First-principles data

regular As-As bond with added NH near the interface of Al2O3 on As-terminated In0.5Ga0.5As(001), 1.2 Å into the In0.5Ga0.5As from interface 1, the upper As-terminated (001) face of In0.5Ga0.5As against Al2O3 | TASK (remark: one site in one model; one charge is only metastable; a lower structure may be missing; includes a wider rearrangement of the stack; the same calculation in HSE06 missed its lab check) | transition level above valence band of In0.5Ga0.5As (+1/0): -0.02 eV
Ga vacancy near the pseudomorphic In0.5Ga0.5As/InP(001) interface, 5.2 Å into the In0.5Ga0.5As from interface 1, at a site bonded to 4 As | HISS (remark: one site in one model; a metastable level in HSE06; a broken-symmetry spin state; the same calculation in HSE06 missed its lab check) | transition level above valence band of In0.5Ga0.5As (-1/-2): 0.46 eV
As vacancy near the interface of pseudomorphic In0.5Al0.5As on In0.5Ga0.5As(001), 2.2 Å into the In0.5Al0.5As from interface 1, at a site bonded to 2 Al + 2 In | hybrid DFT (HSE06) (remark: one site in one model; one charge is only metastable; this method missed its lab check) | transition level above valence band of In0.5Ga0.5As (+1/0): 0.83 eV | transition level below conduction band of In0.5Ga0.5As (+1/0): -0.32 eV | transition level above valence band of In0.5Al0.5As (+1/0): 1.05 eV | transition level below conduction band of In0.5Al0.5As (+1/0): 0.28 eV | transition level above valence band of In0.5Ga0.5As (+1/-1): 0.74 eV | transition level below conduction band of In0.5Ga0.5As (+1/-1): -0.23 eV